Calculated properties

Na2H6PtO6 [P-3], free-standing 2D crystal, number of layers: 1 by TASK => E_vac − E_CBM 0.98 eV
Ge2SSe [P21/c], sheet, 1 layer by HSE12 => E_vac − E_CBM 3.05 eV